formula, space group, case, functional, remark, result
monoclinic Pb2SnGeTe4, #8, (201) surface plane, r²SCAN, -, specific surface energy 0.2 J m-2
TlInSe2, R-3m, "temperature: 600, bands: hse06, carriers: electrons, doping: 19", phonons at Γ and the response to a field (r²SCAN+rVV10), -, zero-frequency dielectric constant ε(0) given to AMSET 34.9; polar phonon effective energy ħω_eff 18 meV
hexagonal FeCo3Ni2, #189, -, GGA-PBEsol, -, electron-phonon resistivity at 300 K along the direction of highest conductivity 2.56 uOhm cm; mean spin polarization of the phonon-limited electrical conductivity 91 %; absolute value of the average spin polarisation of the phonon-limited current 91 %; maximum current spin polarization in any direction (electron–phonon scattering only) 94 %
monoclinic La2Ti2O7 (lanthanum dititanate), #4, temperature: 300, HSE, -, "maximum directional lattice thermal conductivity κ_lat at T = 300 K (BTE with HSE06 force constants) 2.30 W/mK; mean lattice contribution to the thermal conductivity at 300 K with all elements monoisotopic (Boltzmann equation, HSE06) 1.78 W/mK; four-phonon scattering rate normalized to the total rate for heat-carrying phonons at 300 K (BTE at the HSE06 level) 12.6 %; mean free path above which phonons carry half of the heat at 300 K (Boltzmann transport, HSE06) 7.9 nm; aa component of the lattice thermal conductivity tensor at 300 K (phonon Boltzmann equation, DFT-HSE06) 2.30 W/mK; κ_lat along the b axis at 300 K from the phonon Boltzmann equation in HSE06 1.98 W/mK"
cubic Tl4Zr3Te8, #213, temperature: 300, Boltzmann equation in r²SCAN+rVV10, -, "direction-averaged lattice thermal conductivity κL at 300 K from dispersion-corrected r2SCAN 0.42 W/mK; lattice thermal conductivity along the least conductive direction at 300 K (BTE, r2SCAN) 0.42 W/mK; κL,max/κL,min at 300 K (r2SCAN, BTE) 1.00; mean phonon Γ/ω at 300 K (r2SCAN BTE) 5.43 %; off-diagonal fraction κOD/κL at 300 K (BTE, r2SCAN) 42.14 %"
monoclinic Ca2OBr2, #11, -, r²SCAN, -, V/N 26 Å³ per atom
orthorhombic Ba2CuO3, #71, -, Boltzmann equation in the hybrid HSE06, -, "κC/(κP + κC) at 300 K (phonon BTE, HSE06) 4.46 %; average frequency-normalised phonon broadening at 300 K at the HSE06 level 3.3 %"
HfBeSi, P63/mmc, -, r²SCAN+rVV10, -, current spin polarization P (majority minus minority) 0.00 %; root mean square Fermi velocity 6.14 10⁵ m/s; minimum plasma frequency over all directions 2.81 eV; ρ0λ 40.5 10⁻¹⁶ Ω m²; minimum ρλ over the transport axes 39.5 10⁻¹⁶ Ω m²; resistivity times electron mean free path along the axis where the product is largest 41.0 10⁻¹⁶ Ω m²
tetragonal TiGa3, #139, -, r²SCAN, -, "root mean square Fermi velocity 6.46 10⁵ m/s; plasma frequency along the a axis 4.72 eV; ωp,b 4.72 eV; plasma frequency ωp along c 3.07 eV"
orthorhombic ordered Hg0.25Zn0.75Se, #31, -, r²SCAN+rVV10, -, modulus of elasticity in shear 24 GPa; Young's modulus 64 GPa
Cs2SmReN4, Pc, -, r²SCAN, 4f levels left out, calculated smallest direct gap 2.44 eV
rhombohedral ThMo6Se8, #148, -, r²SCAN+rVV10, -, V/N 20 Å³ per atom
Mg2TiO3, P31m, -, HSE, -, calculated smallest direct gap 1.39 eV
zircon-type gadolinium orthovanadate, -, -, "HSE06 with independent particles, at long wavelengths", -, "static birefringence Δn (HSE06, IPA) 0.152; n(0) (HSE06, IPA) 1.99"
cubic Ba3V2Se8, #220, -, r²SCAN, -, E_form -1.5 eV/atom
cubic Cu9Al3Ge, #215, -, r²SCAN, -, hyperbolic bandwidth 0.00 eV; CIELAB chroma 3; L* 84; redness (a*) 1; b* value 3; plasma energy (minimum over polarisation directions) 3.65 eV
CuGa2F7, C2/c, -, r²SCAN+D4, -, modulus of elasticity in shear 27 GPa; Young's modulus 64 GPa
InGeS3, P-31m, -, r²SCAN+rVV10, -, modulus of elasticity in shear 19 GPa; Young's modulus 49 GPa
cubic W3Ge, #223, (211) surface plane, r²SCAN, -, electron work function 4.4 eV
SrBe2B, C2/m, -, r²SCAN+rVV10, -, calculated E_gap 0.0 eV
monoclinic Ba3CaMg5Bi6, #8, -, HSE, -, calculated smallest direct gap 0.40 eV
Ag2MgGeS4, Pc, -, HSE, -, calculated smallest direct gap 2.57 eV
tetragonal AcZnAsO, #129, temperature: 300, HSE, -, c-axis κl at T = 300 K obtained by solving the BTE at the HSE06 level 2.44 W/mK
Na5C4S2, Cmcm, -, r²SCAN, -, net magnetization 0.0 μ_B/atom